Calculated properties

1. ScRh6Ga5 [Cmmm], (010) face, 19.2 Å thick film: optB88-vdW density of states N(E) averaged over approximately EF ± 0.2 eV 0.341 states/eV per atom
2. ordered SrMg2In0.5Ga1.5 [P-4m2], neutral Mg_Ga (5-fold site), 30-site supercell: DFT (r2SCAN) mean outward relaxation of the nearest neighbours around the defect 0.186 angstrom, largest atomic shift in the host crystal 0.337 angstrom
3. Sc6SeS5 [C2/m]: DFT (PBEsol) density of states N(E) averaged over approximately EF ± 0.4 eV 0.502 states/eV per atom
4. Sr6ZnBi2 [P-62m], (10-10) surface, 15.3 Å film: HSE12 work function 2.50 eV